Computed values

| Crystal | System | Functional | Remark | Length of the breaking Ni-N bond in the transition state [Å] | TS N···H distance (bond formation) [Å] | Magnitude of the imaginary frequency at the transition state in the rigid-slab approximation [cm^-1] | Q_ads^TS (Bader, net) [e] | Zero-point vibrational energy correction to the forward reaction barrier [eV] |
|---|---|---|---|---|---|---|---|---|
| the reaction Ni(Me-amd)* + H* → Ni* + HMe-amd* on Ni/Si-terminated NiSi(010) (axes b < a < c) | HMe-amd: N,N'-dimethylacetamidine, Me-amd: N,N'-dimethylacetamidinate | rev-vdW-DF2 | the saddle is only one stage's, and another may be higher; DFT didn't follow the whole path | 2.03 | 1.39 | 960 | -0.55 | -0.07 |